First-principles data

When hexagonal BaCdOPo [P6<sub>3</sub>mc] is calculated with PBEsol, the Debye temperature Θ<sub>D</sub> from the average sound velocity is 172.1 K.

We ran r²SCAN on a rhombohedral InNiO<sub>3</sub>(11-20) slab [R3c] (10.4 Å film) and found that its workfunction is 6.18 eV.

When As substituting for N in chalcopyrite ZnSnN2 [I-42d] (1 in 16) is calculated with r2SCAN+D3(BJ)-ATM, the substitution energy E<sub>sub</sub> is 1.58 eV.

We ran HSE06 on orthorhombic RbMnO<sub>4</sub> [Pnma] and found that its formation energy is -1.08 eV/atom.

We ran PBEsol on an orthorhombic Ba<sub>4</sub>P<sub>2</sub>O(110) slab [Cmce] (6.5 Å film) and found that its ionization potential is 2.51 eV.

When the (010) surface of TiNi5 [Cmmm] (5.3 Å film) is calculated with PBEsol, the theoretical energy gap is 0.00 eV.

When a tetragonal Gd<sub>2</sub>AgZn(110) slab [P4/mmm] (10.1 Å film) is calculated with r²SCAN (remark: doubtful: it includes the strain energy of another functional's geometry), the E<sub>surf</sub> is 1.04 J m⁻².

We ran LDA on monoclinic MgCdI<sub>4</sub> [P2/m] and found that its formation energy is -1.28 eV/atom.

We ran r2SCAN+D3(BJ)-ATM on a tetragonal Cu<sub>2</sub>Al(001) slab [I4<sub>1</sub>/amd] (11.1 Å film) and found that its theoretical energy gap is 0.00 eV.

We ran r²SCAN on the (101) surface of Ru2IrSi3 [P4/mmm] (8.4 Å film) and found that its E<sub>surf</sub> is 1.83 J m⁻².

We ran LDA on tetragonal RuPd<sub>2</sub>NiGe<sub>2</sub> [P4<sub>2</sub>/nmc] and found that its density of states N(E) averaged over approximately E<sub>F</sub> ± 0.4 eV is 0.776 states/eV per atom.

When a monoclinic Sc<sub>5</sub>S<sub>6</sub>(010) slab [C2/m] (10.9 Å film) is calculated with vdW-DF3-opt2, the workfunction is 3.69 eV.

We ran MACE-MPA-0 (machine-learned potential) on a neutral Sr-site vacancy (V<sub>Sr</sub>) (site 2 of 2) in monoclinic NaSr<sub>2</sub>LaS<sub>4</sub> [P2/m] (32-atom cell, from the pure elements) and found that its formation energy is 5.60 eV.

When Y3Ag2In [P4/mmm] is calculated with PBEsol, the formation energy is -0.42 eV/atom.

When BiIrTi₆ [No. 200] is calculated with r²SCAN, the density of states N(E) averaged over approximately E<sub>F</sub> ± 0.4 eV is 1.041 states/eV per atom.

We ran mBJ on a neutral Cr-on-Al antisite defect (Cr<sub>Al</sub>) in cubic CrAl [Fd-3m] (32-atom cell) (remark: doubtful) and found that its total magnetization of the cell is 3 Bohr magnetons and its highest spin moment of any atom is 2.199 Bohr magnetons.

When a neutral Cu-on-Ni antisite defect (Cu<sub>Ni</sub>) in tetragonal NiAg<sub>2</sub>Cu<sub>4</sub> [I4mm] (35-atom cell, from the pure elements) is calculated with HSE06 (remark: doubtful: it includes the strain energy of another functional's geometry), the formation energy is -0.24 eV.

We ran PBEsol on a tetragonal SrCu<sub>2</sub>SiS<sub>4</sub>(100) slab [I-42m] (9.2 Å film) and found that its ionization potential is 4.90 eV.

We ran PBEsol on Y2Pt2In [P4/mbm] and found that its V/N is 21.4 Å3/atom.

We ran BEEF-vdW on a monoclinic InAlSe<sub>2</sub>(010) slab [Cc] (8.7 Å film) and found that its ionization potential is 5.46 eV.

We ran PBEsol on triclinic BaCoP<sub>2</sub>O<sub>7</sub> [P-1] and found that its highest spin moment of any atom is 2.508 Bohr magnetons.

When a cubic SrCaSi(110) slab [F-43m] (5.2 Å film) is calculated with PBEsol, the electron affinity (EA) is 2.51 eV.

We ran PBEsol on a tetragonal GdFe<sub>2</sub>B<sub>2</sub>(101) slab [I4/mmm] (13.4 Å film) and found that its E<sub>surf</sub> is 2.62 J m⁻².

We ran PET-OMat-S (machine-learned potential) on a neutral Cu-on-Ni antisite in NiCu2Al [Cm] (36-atom cell, from the pure elements) and found that its formation energy is 0.24 eV.

We ran HSE06 on a L12 TiPt<sub>3</sub>(311) slab (7.1 Å film) (remark: doubtful: it includes the strain energy of another functional's geometry) and found that its E<sub>surf</sub> is 2.39 J m⁻².

We ran r²SCAN on a (100) film of FePd2Cu (about 8 Å thick ({110} on the underlying tetragonal axes)) and found that its density of states N(E) averaged over approximately E<sub>F</sub> ± 0.2 eV is 0.627 states/eV per atom, its spin polarisation of the electronic states near the Fermi level is -58.20 % and its highest spin moment of any atom is 3.566 Bohr magnetons.

We ran HISS on the (010) surface of CdZnS2 [Cm] (5.9 Å film) and found that its ionization potential is 6.90 eV.

We ran r²SCAN on a neutral Te-site vacancy (V<sub>Te</sub>) (next to 4 Zn) in tetragonal Be<sub>2</sub>Zn<sub>2</sub>STe<sub>3</sub> [P-4m2] (32-atom cell) (remark: doubtful: the cells may differ in a second way, such as a distortion that only some of them made, so their differences needn't come from the stated change) and found that its maximum displacement of a host atom from its unrelaxed position is 0.863 Å.

When Sn-site Pb (Pb<sub>Sn</sub>) in a sheet of SnPt<sub>2</sub>Se<sub>6</sub> (1 in 4) is calculated with PBEsol, the electron affinity (EA) is 4.53 eV.

We ran rMS-RPBEl on Fe-site Pt (Pt<sub>Fe</sub>) in tetragonal FeIr<sub>7</sub> [I4/mmm] (1 in 4) (remark: doubtful) and found that its total magnetization of the cell is 4.054 Bohr magnetons.

We ran HSE06 on As-site Ge (Ge<sub>As</sub>) in rhombohedral Al<sub>5</sub>P<sub>3</sub>AsSb [R3m] (1 in 4) and found that its theoretical HOMO-LUMO energy gap ΔE<sub>HL</sub> is 0.000 eV.

When Si-site Bi (Bi<sub>Si</sub>) in monoclinic SiWO<sub>5</sub> [C2/c] (1 in 4) is calculated with HISS, the theoretical largest energy gap near the Fermi level is 2.140 eV, the theoretical HOMO-LUMO energy gap ΔE<sub>HL</sub> is 1.225 eV, the total magnetization of the cell is 1 Bohr magnetons and the highest spin moment of any atom is 0.232 Bohr magnetons.